{"formula": "Ag2P3", "sg": "C2/m", "case": "H in an interstitial position, in the growth that favours it most", "xc": "r²SCAN with HSE06 band edges", "formation energy at the VBM for charge state +1 [eV]": 0.70, "formation energy at the VBM for charge state 0 [eV]": 1.70, "formation energy at the VBM for charge state -1 [eV]": 2.92}